MnCo2Ga3 (space group P4/mmm, tetragonal), V_Mn^{0}; r²SCAN; total magnetic moment difference (cell with one vacancy minus perfect cell): 2.27 μB
La4Au2O (space group Fd-3m, cubic); r²SCAN; bulk modulus B: 66 GPa
NaMgBO3 (space group C2/c, monoclinic); HSE06; calculated electronic band gap: 5.5 eV
Cu2ZnIn2S5 (space group Cm, monoclinic); the study of doping limits (r2SCAN, against HSE06's band edges); n-type Fermi-level pinning position below the conduction band edge: 0.20 eV; Fermi-level limit for hole doping, measured upward from the top of the valence band: 0.12 eV; max(n-type doping limit below CBM, p-type doping limit above VBM): 0.20 eV
Sn3Sb2Te6 (space group R-3m), no spin; r2SCAN+rVV10; volume: 32 Å3/atom
AgCo7Ge8Te8 (space group P1, triclinic); r²SCAN (remark: the magnetic order is undecided); total magnetic moment per atom: 0.0 Bohr magnetons per atom
Ba2O(SeO4) (space group P21/c, monoclinic); PBEsol; bulk modulus B: 45 GPa
Mn2CoAl2B2 (space group Cmmm, orthorhombic), (061) surface plane; r²SCAN; E_vac − EF: 4.7 eV